Computed values

wurtzite Al₀.₆₇Sc₀.₃₃N(0001) capacitor with short-circuited Mo(110) electrodes, 8 cation planes thick, ordered alloy with zigzag chains of the rarer cation, bcc Mo strained to fit the film, single domain, with In in place of all the outermost cations at its top interface, polarized toward the top interface | HSE06 band edges on the r2SCAN+rVV10 line-up (remark: this method missed its lab check; an interface reacted) | electron barrier Φe at the interface with negative bound polarization charge 1.22 eV | φBn at the interface where P points from the film into the electrode 1.45 eV | hole SBH at the interface on the tail side of the polarization vector 2.94 eV | hole injection barrier at the electrode to which the polarization points 2.71 eV
a shorted capacitor of tetragonal (P4mm) PbZr0.5Ti0.5O3 (001) between Ni-ended NiAl(001) electrodes, 16 cation planes thick, ending in (Zr,Ti)O2 below and PbO above, ordered alloy, CsCl-type NiAl strained to fit the film, abrupt single-domain model, polarized away from the top interface | PBEsol on r2SCAN+rVV10 geometries (remark: the same calculation in HSE06 missed its lab check; carriers spilled into the film in r2SCAN+rVV10, so barriers and fields reflect a pinned band edge, not the interface) | electron barrier Φe at the interface with negative bound polarization charge 1.41 eV | φBn at the interface where P points from the film into the electrode -0.20 eV | hole SBH at the interface on the tail side of the polarization vector 1.01 eV | hole injection barrier at the electrode to which the polarization points 2.62 eV
orthorhombic (Pca2_1) Hf₀.₅Zr₀.₅O₂(001) ferroelectric capacitor with Ta-terminated TaN(111) electrodes at zero bias, 8 cation planes thick, ordered alloy, rock-salt TaN strained to fit the film, abrupt single-domain model, polarization counted from cubic fluorite, with 1/2 O added and 1/2 H added for each outermost cation at its top interface, polarized away from the top interface | PBEsol with a finer k-mesh on r2SCAN+rVV10 geometries (remark: the same calculation in HSE06 missed its lab check; an electrode reconstructed; a band edge may be pinned at the Fermi level) | electron barrier Φe at the interface with negative bound polarization charge 0.20 eV | φBn at the interface where P points from the film into the electrode 1.53 eV | hole SBH at the interface on the tail side of the polarization vector 3.87 eV | hole injection barrier at the electrode to which the polarization points 2.54 eV
a shorted capacitor of wurtzite AlN (0001) between Ru(0001) electrodes, 8 cation planes thick, hcp Ru strained to fit the film, abrupt single-domain model, with 2/3 N added for each outermost cation at its top interface, polarized toward the top interface | HSE06 band edges on the r2SCAN+rVV10 line-up (remark: this method missed its lab check) | electron barrier Φe at the interface with negative bound polarization charge 3.20 eV | φBn at the interface where P points from the film into the electrode 3.10 eV | hole SBH at the interface on the tail side of the polarization vector 2.47 eV | hole injection barrier at the electrode to which the polarization points 2.57 eV
polar Pca2_1 Hf₀.₅Zr₀.₅O₂(001) slab between the (110) faces of two palladium electrodes shorted together, film thickness 8 cation planes, chemically ordered alloy, face-centered cubic palladium strained in-plane to match the film, atomically sharp interfaces, single-domain state, P measured from cubic fluorite | TASK on r2SCAN+rVV10 geometries (remark: the same calculation in HSE06 missed its lab check; an electrode reconstructed) | electron barrier Φe at the interface with negative bound polarization charge 2.98 eV | φBn at the interface where P points from the film into the electrode 3.47 eV | hole SBH at the interface on the tail side of the polarization vector 2.36 eV | hole injection barrier at the electrode to which the polarization points 1.86 eV
short-circuited metal-ferroelectric-metal capacitor with (001)-oriented Pca21 Hf₀.₅Zr₀.₅O₂ and TiN(110) electrodes, ordered alloy, 8 cation layers thick, TiN (NaCl structure) strained to the film's in-plane lattice, single-domain state, abrupt interfaces, polarization zero at cubic fluorite | HSE06 band edges on the r2SCAN+rVV10 line-up (remark: this method missed its lab check) | φBn at the interface where P points from the film into the electrode 1.00 eV
shorted capacitor of monoclinic (P21/c) ZrO2 (001) between Ni(001) electrodes, single-domain abrupt model, 8 cation planes, clamped to the polar phase's lattice, twofold axis a along the polar phase's long axis, fcc Ni strained to the film | LDA on r2SCAN+rVV10 geometries (remark: the same calculation in HSE06 missed its lab check) | mean of the top- and bottom-electrode barrier heights for electrons 0.93 eV | hole barrier height averaged over both interfaces 2.69 eV
a shorted capacitor of wurtzite GaN (0001) between V(110) electrodes, 8 cation planes thick, bcc V strained to fit the film, single domain | PBEsol on r2SCAN+rVV10 geometries (remark: the same calculation in HSE06 missed its lab check; an interface reacted; a band edge is near the Fermi level in r2SCAN+rVV10, so carriers may spill into the film; in GaN, electron barriers came out too high and hole barriers too low) | electron barrier Φe at the interface with negative bound polarization charge -0.15 eV | φBn at the interface where P points from the film into the electrode 0.90 eV | hole SBH at the interface on the tail side of the polarization vector 2.03 eV | hole injection barrier at the electrode to which the polarization points 0.98 eV
FE KNbO₃ (tetragonal, P4mm, (001) orientation) between the Ir-terminated faces of two IrAl(001) electrodes shorted together, 16 cation planes thick, ending in NbO₂ below and KO above, CsCl-type IrAl strained to fit the film, abrupt single-domain model, polarized toward the top interface | PBEsol with a finer k-mesh on r2SCAN+rVV10 geometries (remark: the same calculation in HSE06 missed its lab check; the electrode is strained by up to 6.1%; sensitive to the k-mesh; carriers spilled into the film in r2SCAN+rVV10, so barriers and fields reflect a pinned band edge, not the interface) | electron barrier Φe at the interface with negative bound polarization charge 0.06 eV | φBn at the interface where P points from the film into the electrode -0.17 eV | hole SBH at the interface on the tail side of the polarization vector 1.49 eV | hole injection barrier at the electrode to which the polarization points 1.72 eV
a shorted capacitor of polar (Pca21) Hf0.5Zr0.5O2 (111) between Ir(111) electrodes, 6 cation planes thick, ordered alloy, fcc Ir strained to fit the film, abrupt single-domain model, polarization counted from cubic fluorite, with 1/2 F added for each outermost cation at its top interface, polarized toward the top interface | TASK on r2SCAN+rVV10 geometries (remark: the same calculation in HSE06 missed its lab check) | electron barrier Φe at the interface with negative bound polarization charge 2.65 eV | φBn at the interface where P points from the film into the electrode 2.96 eV | hole SBH at the interface on the tail side of the polarization vector 2.72 eV | hole injection barrier at the electrode to which the polarization points 2.42 eV
polar Pca2_1 Hf₀.₅Zr₀.₅O₂(001) slab between the (110) faces of two molybdenum electrodes shorted together, 8 cation planes thick, ordered alloy, bcc Mo strained to fit the film, abrupt single-domain model, polarization counted from cubic fluorite, with V in place of all the outermost cations and 1/2 O added for each outermost cation at its top interface, polarized toward the top interface | PBEsol with a finer k-mesh on r2SCAN+rVV10 geometries (remark: the same calculation in HSE06 missed its lab check; sensitive to spin) | electron barrier Φe at the interface with negative bound polarization charge 1.43 eV | φBn at the interface where P points from the film into the electrode 2.00 eV | hole SBH at the interface on the tail side of the polarization vector 2.63 eV | hole injection barrier at the electrode to which the polarization points 2.06 eV
a shorted capacitor of wurtzite Al0.67Sc0.33N (0001) between Ti-ended TiN(111) electrodes, 8 cation planes thick, ordered alloy with zigzag chains of the rarer cation, rock-salt TiN strained to fit the film, abrupt single-domain model, with W in place of the metal of the electrode's first plane at its top interface, polarized toward the top interface | r2SCAN+rVV10 (remark: the same calculation in HSE06 missed its lab check; the electrode is strained by up to 5.6%; an electrode reconstructed) | electron barrier Φe at the interface with negative bound polarization charge 0.69 eV | φBn at the interface where P points from the film into the electrode 1.45 eV | hole SBH at the interface on the tail side of the polarization vector 2.67 eV | hole injection barrier at the electrode to which the polarization points 1.91 eV